formula & case & functional & remark & result \\
\hline
hydroxylated wurtzite ZnO(0001), with 5.6 bridging OH per nm² & reaction O-H* + Ta(NMe2)5 → O-Ta(NMe2)4* + HNMe2 (first ligand exchange), 1.08 nm² cell & HSE06-D3(BJ)//r2SCAN+rVV10 & r2SCAN+rVV10 missed its lab check on barriers; the polar slab has an unscreened field & activation barrier relative to the adsorbed state 0.32 eV; TS energy vs. separated reactants -1.33 eV; reverse activation energy from the adsorbed products 0.06 eV \\
clean (110)-oriented AlAs surface & reaction GeH4(g) → GeH3* + H* (dissociative adsorption; GeH3 goes to the Al atom and H to the As atom) at two bonded surface atoms (bare Al and bare As), A_cell = 1.36 nm² & RPBE//r2SCAN+rVV10 & r2SCAN+rVV10 missed its lab check on barriers & energy barrier relative to the adsorbed reactants 1.06 eV; energy of the transition state with respect to the infinitely separated reactants 1.08 eV; reverse barrier height 0.59 eV \\
OH-functionalized amorphous SiO2 (4.1 groups/nm²) & reaction (O)2BCl* + H2O → (O)2B(OH)* + HCl (co-reactant's ligand exchange; following O-H* + BCl3 → O-BCl2* + HCl and then O-H* + O-BCl2* → (O)2BCl* + HCl; the grafted B is bonded to two O of the surface), A_cell = 1.45 nm² & HSE06-D3(BJ)//r2SCAN+rVV10 with a ωB97M-V cluster correction & r2SCAN+rVV10 missed its lab check on barriers; one patch of a glass that a learned potential made & energy barrier relative to the adsorbed reactants 0.54 eV; energy of the transition state with respect to the infinitely separated reactants 0.12 eV; reverse activation energy relative to the adsorbed products 0.82 eV; largest energy rise from any state to any later state along the reaction coordinate, including product desorption 0.54 eV \\
biaxially strained GaAs(110) (−1.5% in plane, otherwise clean) & reaction H* + H* → H2(g) (recombinative desorption) at two bonded surface atoms (Ga-H and As-H), in-plane supercell area 1.31 nm² & ωB97M-V//r2SCAN+rVV10 & r2SCAN+rVV10 missed its lab check on barriers; a higher saddle may lie on the way & forward reaction barrier, E_a,fwd 1.62 eV; reverse activation energy from the adsorbed products 1.52 eV \\
clean Ge(111)-2×2 with adatoms & reaction In(CH3)3(g) → In(CH3)2* + CH3* (dissociative adsorption; In(CH3)2 goes to the Ge rest atom and CH3 to the Ge adatom) at an adatom and the nearest rest atom (bare Ge and bare Ge), 1.66 nm² cell & RPBE//r2SCAN+rVV10 & r2SCAN+rVV10 missed its lab check on barriers & activation barrier relative to the adsorbed state 0.23 eV; TS energy vs. separated reactants 0.24 eV; reverse reaction barrier 0.97 eV \\
hydrogen-passivated Si(100)-2×1 surface with one hydrogen atom on each dimer atom & etch step Br2(g) → Br (on a further Si and a further Si) + Br (on a further Si), with the surface's Si-Si parted (the first reaction of Br2 near the Si-Si back bond of (*Si)2SiBr2; once the site has reacted with 1 HBr), A_cell = 1.18 nm² & HSE06-D3(BJ)//r2SCAN+rVV10 & r2SCAN+rVV10 missed its lab check on barriers; a lower path may exist; another bond may react more easily & activation barrier relative to the adsorbed reactants 0.57 eV; E_TS (relative to separated reactants) 0.11 eV; activation energy of the reverse reaction 0.86 eV; overall barrier height (largest energy of any state relative to any preceding state) 0.57 eV \\
amorphous phase of Al2SiO5 & reaction Al-O + NH3 → Al-NH2 + H-O of one molecule with one Al-O bond, single reaction site chosen for low E_TS and low E_product, 1.72 Å bond, first shell of attacked Al: 4 O, of leaving O: 2 Al, θ(Al–O–Al) = 169° & r2SCAN+rVV10 & barely checked against measurements; a learned potential made the glass; other bonds change too; probably about 0.2 eV too low, to judge by coupled cluster on molecules; the search is unsure in glasses with a metal; includes the molecule's move from another atom, where it may react more easily; the attacked bond doesn't fully break & barrier to reaction from the molecule's energetically most favourable state beside the bond 1.41 eV \\
fluorinated Y2O3(111) surface of the bixbyite phase at a F coverage of 3.1 nm⁻² & ligand transfer F* + AlCl(CH3)2 → CH3* + AlFCl(CH3), which hands CH3 to a top Y atom (originally bonded to 3 O and 3 F), 1.94 nm² slab cell & HSE06-D3(BJ)//r2SCAN+rVV10 & r2SCAN+rVV10 missed its lab check on barriers; no saddle was found; the ligand ends on another atom; the reagent may bind far more strongly at the surface's O & activation barrier relative to the adsorbed state 3.37 eV \\
amorphous HfO2 at zero adsorbate coverage & etch step SOCl2(g) → Cl (on 1 Hf) + SOCl (on 1 Hf and 1 O), with the surface's O-Hf formed, and Hf-O parted (SOCl2 breaking its S-Cl bond), 1.19 nm² slab cell & RPBE//r2SCAN+rVV10 & not checked against measurements; one patch of a glass that a learned potential made & activation barrier relative to the adsorbed state 0.49 eV; E_TS relative to the separated reactants 0.13 eV; E_a,rev 1.20 eV \\
amorphous phase of TiSi2O6 & reaction Ti-O + NH3 → Ti-NH2 + H-O of one molecule with one Ti-O bond, for one representative 1.79 Å Ti–O bond, attacked Ti coordinated by 5 O, leaving O by 2 Ti, Ti–O–Ti angle 120° & rev-vdW-DF2 on r2SCAN+rVV10 geometries & barely checked against measurements; a learned potential made the glass; other bonds change too; probably about 0.2 eV too low, to judge by coupled cluster on molecules; the search is unsure in glasses with a metal; the attacked bond doesn't fully break; a higher saddle may lie on the way & barrier to reaction from the molecule's energetically most favourable state beside the bond 1.70 eV \\
β-Si3N4(0001) slab with 6.0 NH2 and 6.0 NH surface sites per nm² & reaction N-Ta(NMe2)4* + N2H4 → N-Ta(NMe2)3(NHNH2)* + HNMe2 (co-reactant's ligand exchange; following N-H* + Ta(NMe2)5 → N-Ta(NMe2)4* + HNMe2; the grafted Ta is bonded to one NH of the surface), A_cell = 1.50 nm² & RPBE//r2SCAN+rVV10 & r2SCAN+rVV10 missed its lab check on barriers; a higher saddle may lie on the way & energy barrier relative to the adsorbed reactants 1.49 eV; energy of the transition state with respect to the infinitely separated reactants 1.68 eV; reverse activation energy relative to the adsorbed products 0.41 eV; largest energy rise from any state to any later state along the reaction coordinate, including product desorption 1.68 eV \\
amorphous phase of SrTiO3 & reaction Ti-O + H2 → Ti-H + H-O of one molecule with one Ti-O bond, for one 1.98 Å Ti–O bond chosen for a low-energy transition state, attacked Ti bonded to 5 O, leaving O bonded to 3 Ti and 1 Sr at 96°, 107° and 156° to that bond & r2SCAN+rVV10 & barely checked against measurements; a learned potential made the glass; other bonds change too; probably about 0.2 eV too low, to judge by coupled cluster on molecules; the search is unsure in glasses with a metal; reducing the cations instead may be far more favourable; includes the molecule's move from another atom, where it may react more easily; the attacked bond doesn't fully break & barrier to reaction from the molecule's energetically most favourable state beside the bond 0.43 eV \\
bixbyite In2O3(111) ALD starting surface with 3.4 bridging hydroxyls (OH) per nm² & reaction O-H* + InCl3 → O-InCl2* + HCl (first ligand exchange), in-plane supercell area 1.78 nm² & HSE06-D3(BJ)//r2SCAN+rVV10 & r2SCAN+rVV10 missed its lab check on barriers; a barrierless path may exist; a higher saddle may lie on the way; the saddle may be that of another motion & activation barrier relative to the adsorbed state 1.74 eV; TS energy vs. separated reactants -1.07 eV; overall barrier height, largest energy difference between any state and a later, higher one, counting desorption 2.24 eV \\
Si0.5Ge0.5(100), with OH on each dimer's Si and H on its Ge, on alternate sides of the row & etch step (*GeH)(*Si)2Si(OH) + H2O(g) → (*Si)2Si(OH)2 + *GeH2 (H2O breaking the Si-Ge dimer bond), at a site where one Si atom starts bonded to O at 1.66, Si at 2.35, Si at 2.37, Ge at 2.47 Å, 1.22 nm² cell & RPBE//r2SCAN+rVV10 & r2SCAN+rVV10 missed its lab check on barriers; one random arrangement of the alloy & activation barrier relative to the adsorbed state 1.40 eV; E_TS relative to the separated reactants 1.22 eV; E_a,rev 1.56 eV \\
InAs(110) surface without adsorbates & reaction Te(C2H5)2(g) → TeC2H5* + C2H5* (dissociative adsorption; TeC2H5 goes to the In atom and C2H5 to the As atom) at two bonded surface atoms (bare In and bare As), in-plane supercell area 1.57 nm² & rev-vdW-DF2//r2SCAN+rVV10 & r2SCAN+rVV10 missed its lab check on barriers & activation barrier relative to the adsorbed state 1.68 eV; TS energy vs. separated reactants 0.48 eV; reverse reaction barrier 1.81 eV \\
monolayer MoS2, with one top S in 16 missing & reaction AlMe3 → AlMe2* + Me* (dissociative adsorption), in-plane supercell area 1.40 nm² & rev-vdW-DF2//r2SCAN+rVV10 & r2SCAN+rVV10 missed its lab check on barriers; a spin crossing wasn't calculated; a structure isn't fully relaxed; its electronic state is in doubt; the path was followed in a higher electronic state & activation barrier relative to the adsorbed state 1.53 eV; TS energy vs. separated reactants 0.92 eV; reverse reaction barrier 0.13 eV; energetic span δE, max(E_j − E_i) with state j after state i 1.53 eV \\